{"formula": "clean (0001) facet of Ru", "case": "reaction Ru(tmm)(CO)3 → Ru(tmm)(CO)3* (between the inhibitors; Ru(tmm)(CO)3 = tricarbonyl(trimethylenemethane)ruthenium) at a full inhibitor layer of acetone (bound by acetone → C3H5O* + ½ H2; 4.4 per nm²), less one molecule per cell,, in-plane cell area 1.57 nm², pressure of the gas 10 Pa", "xc": "transition-state theory on rev-vdW-DF2//r2SCAN+rVV10", "remark": "not checked against measurements; a lower path may exist; from a constrained structure, not a true saddle; the inhibitors move aside, over an unknown barrier; the top may be a constrained point on the way into the layer; with estimated vibrations", "kB T² d ln k/dT for the reaction from the adsorbed state at 250 °C [eV]": 0.81, "log10 of the first-order rate constant for reaction of the adsorbed species, in s⁻¹, at 250 °C": 5.1, "log10 of the back-reaction rate constant in s⁻¹ at 250 °C": -11.4, "log10 of the reactive sticking coefficient at 250 °C": -7.3}
{"formula": "clean (110) facet of W", "case": "reaction HfCp(OMe)3 → C8H13HfO3* + H* (by C-H scission; HfCp(OMe)3 = (cyclopentadienyl)trimethoxohafnium) at a full inhibitor layer of acetic acid (bound by AcOH → C2H3O2* + ½ H2; 7.4 per nm²), less one molecule per cell,, in-plane cell area 1.48 nm², pressure of the gas 10 Pa", "xc": "transition-state theory on rev-vdW-DF2//r2SCAN+rVV10", "remark": "not checked against measurements; with estimated vibrations", "kB T² d ln k/dT for the reaction from the adsorbed state at 250 °C [eV]": 1.70, "log10 of the first-order rate constant for reaction of the adsorbed species, in s⁻¹, at 250 °C": -9.3}
{"formula": "2×1-reconstructed Si(100) with both atoms of each dimer terminated by one Cl apiece", "case": "reaction Ru(PhEt)(Et-chd) → Ru(PhEt)* + Et-chd (Ru(PhEt)(Et-chd) = (1-ethyl-1,4-cyclohexadiene)(ethylbenzene)ruthenium), in-plane cell area 1.18 nm², pressure of the gas 10 Pa", "xc": "transition-state theory on rev-vdW-DF2//r2SCAN+rVV10", "remark": "this method missed its lab check on sticking probabilities; a lower path may exist; a spin crossing wasn't calculated; an electron probably moves on adsorption; crowded by its periodic images", "kB T² d ln k/dT for the reaction from the adsorbed state at 250 °C [eV]": 2.09, "log10 of the first-order rate constant for reaction of the adsorbed species, in s⁻¹, at 250 °C": -6.2}
{"formula": "amorphous HfO2 with 6.7 OH per 100 Å² of surface", "case": "reaction [C6H5O3P]H* + HfCl4 → [C6H5O3P]HfCl3* + HCl at a full inhibitor layer of phenylphosphonic acid (bound by PhPO3H2 + OH* → PC6H5O3* + H* + H2O; 3.3 per nm²), less one molecule per cell,, in-plane cell area 1.19 nm², pressure of the gas 10 Pa", "xc": "transition-state theory on rev-vdW-DF2//r2SCAN+rVV10", "remark": "not checked against measurements; one patch of a glass that a learned potential made; with estimated vibrations", "kB T² d ln k/dT for the reaction from the adsorbed state at 250 °C [eV]": 0.64, "log10 of the first-order rate constant for reaction of the adsorbed species, in s⁻¹, at 250 °C": 6.9, "log10 of the back-reaction rate constant in s⁻¹ at 250 °C": 10.6, "log10 of the reactive sticking coefficient at 250 °C": 0.0}
{"formula": "clean TiN(100)", "case": "reaction Mo(CO)6 → Mo(CO)5* + CO* at a full inhibitor layer of ethanol (bound by EtOH → C2H5O* + ½ H2; 6.7 per nm²), in-plane cell area 1.78 nm², pressure of the gas 10 Pa", "xc": "transition-state theory on rev-vdW-DF2//r2SCAN+rVV10", "remark": "not checked against measurements; from a constrained structure, not a true saddle; its electronic state is in doubt; with estimated vibrations", "kB T² d ln k/dT for the reaction from the adsorbed state at 250 °C [eV]": 1.97, "log10 of the first-order rate constant for reaction of the adsorbed species, in s⁻¹, at 250 °C": -8.4, "log10 of the gross forward rate per site in s⁻¹ at 250 °C, not corrected for the reverse reaction": -19.1}
{"formula": "amorphous Si3N4 with 4.3 NH2 and 4.3 NH per nm²", "case": "reaction N-H* + Ru(EtCp)2 → N-Ru(EtCp)* + EtCpH (Ru(EtCp)2 = bis(ethylcyclopentadienyl)ruthenium) at a full inhibitor layer of pinacolborane (bound by HBpin + H* → BC6H12O2* + H2; 1.7 per nm²), 1.16 nm² cell, gas at 10 Pa", "xc": "transition-state theory on r2SCAN+rVV10", "remark": "not checked against measurements; its edge-sharing tetrahedra may be unusually reactive; one patch of a glass that a learned potential made; the slab has a lower form; with estimated vibrations", "kB T² d ln k/dT for the reaction from the adsorbed state at 250 °C [eV]": 2.50, "log10 of the frequency factor for reaction of the adsorbed molecule in s⁻¹ at 250 °C": 12.9, "log10 of the first-order rate constant for reaction of the adsorbed species, in s⁻¹, at 250 °C": -11.2, "log10 of the back-reaction rate constant in s⁻¹ at 250 °C": 9.7, "−kB d ln k_des/d(1/T) of the gaseous product at 250 °C [eV]": 1.06, "log10 A (s⁻¹) for desorption of the gaseous product at 250 °C": 18.4}
{"formula": "clean (111) facet of Cu", "case": "reaction HfCp(OMe)3 → Hf(C5H5)(OMe)2* + OMe* (HfCp(OMe)3 = (cyclopentadienyl)trimethoxohafnium) at a full inhibitor layer of acetylacetone (enol) (bound by Hacac → C5H7O2* + ½ H2; 2.7 per nm²), in-plane cell area 1.48 nm², pressure of the gas 10 Pa", "xc": "transition-state theory on r2SCAN+rVV10", "remark": "not checked against measurements; an unconfirmed saddle; the inhibitors move aside, over an unknown barrier; with estimated vibrations", "kB T² d ln k/dT for the reaction from the adsorbed state at 250 °C [eV]": 0.40, "log10 of the frequency factor for reaction of the adsorbed molecule in s⁻¹ at 250 °C": 10.5, "log10 of the first-order rate constant for reaction of the adsorbed species, in s⁻¹, at 250 °C": 6.7, "log10 of the gross forward rate per site in s⁻¹ at 250 °C, not corrected for the reverse reaction": -2.5}
{"formula": "amorphous SiO2 with 4.1 OH per 100 Å² of surface", "case": "reaction O-H* + Co(iPr-amd)2 → O-Co(iPr-amd)* + HiPr-amd (Co(iPr-amd)2 = bis(N,N'-diisopropylacetamidinato)cobalt) at a full inhibitor layer of (dimethylamino)trimethylsilane (bound by SiMe3(NMe2) + H* → SiC3H9* + C2H7N; 2.8 per nm²), less one molecule per cell,, in-plane cell area 1.45 nm², pressure of the gas 10 Pa", "xc": "transition-state theory on r2SCAN+rVV10", "remark": "not checked against measurements; one patch of a glass that a learned potential made; the slab has a lower form; with estimated vibrations", "kB T² d ln k/dT for the reaction from the adsorbed state at 250 °C [eV]": 0.32, "log10 of the frequency factor for reaction of the adsorbed molecule in s⁻¹ at 250 °C": 11.0, "log10 of the first-order rate constant for reaction of the adsorbed species, in s⁻¹, at 250 °C": 7.9, "log10 of the back-reaction rate constant in s⁻¹ at 250 °C": 5.8, "−kB d ln k_des/d(1/T) of the gaseous product at 250 °C [eV]": 1.19, "log10 A (s⁻¹) for desorption of the gaseous product at 250 °C": 19.2}